{"compound": "VCrO3", "space_group": "R32, No. 155", "system": "ε_biax = +1% in the (0001) plane", "method": "MACE-MPA-0 (machine-learned potential)", "strain energy [meV/atom]": 2.094, "average in-plane normal stress (+ tensile, − compressive) [GPa]": 3.179}